Simulation summary

compound, space group, case, method, remark, EA [eV]
ZrO2 (zirconium(IV) oxide), -, "slab model of the (001) surface, about 14 Å thick", DFT (LDA), -, 3.27
monoclinic Bi2InSbTe6, "Pm, #6", "two-dimensional (2D) nanosheet, 2 layers", DFT-HSE06, doubtful, 4.71
CdI2-type platinic oxide, -, "two-dimensional (2D) nanosheet, 1 layer", DFT-PBEsol, -, 5.51
monoclinic ordered Mg0.5Zn0.5Cl2, "C2/m, #12", "two-dimensional (2D) nanosheet, 1 layer", DFT (LDA), -, 3.76